{"compound": "emplectite BiCuS2(001) with a hexagonal Ti(10-10) overlayer", "method": "r2SCAN+rVV10", "remark": "this method failed a lab check: work of separation", "W_sep [J/m2]": 3.74}
{"compound": "orthorhombic AlGaN2(100) [wurtzite (11-20)] with a tetragonal TiSb2(110) overlayer", "method": "r2SCAN+rVV10", "remark": "this method failed a lab check: work of separation", "W_sep [J/m2]": 1.68}
{"compound": "R-3m PtCoO2(11-20) on I41md TaP(101)", "method": "r2SCAN+rVV10", "W_sep [J/m2]": 2.76, "shortest interfacial contact distance [Å]": 2.01, "V_CPD [eV]": 0.20}
{"compound": "B2 PrHg(111) with a cubic ZrIr3(111) overlayer", "method": "r2SCAN+rVV10", "W_sep [J/m2]": 3.37, "shortest interfacial contact distance [Å]": 2.80, "V_CPD [eV]": 1.17}
{"compound": "orthorhombic K2SO4(010) with an orthorhombic Ni2Si(001) overlayer", "method": "r2SCAN+rVV10", "remark": "this method failed a lab check: work of separation", "W_sep [J/m2]": 0.67}
{"compound": "monoclinic ScAl3N4(010) [wurtzite (11-20)] with an orthorhombic AlGaN2(100) [wurtzite (11-20)] overlayer", "method": "r2SCAN+rVV10", "W_sep [J/m2]": 4.70, "shortest interfacial contact distance [Å]": 1.87, "interfacial dipole energy [eV]": 0.96}
{"compound": "tetragonal CoPt(001) with a tetragonal CuAl2(211) overlayer", "method": "r2SCAN+rVV10", "W_sep [J/m2]": 4.13, "shortest interfacial contact distance [Å]": 2.43, "V_CPD [eV]": -0.97}
{"compound": "cubic LaAlO3(110) with a rhombohedral NaScO2(10-14) overlayer", "method": "r2SCAN+rVV10", "W_sep [J/m2]": 1.20, "shortest interfacial contact distance [Å]": 1.79, "interfacial dipole energy [eV]": -1.11}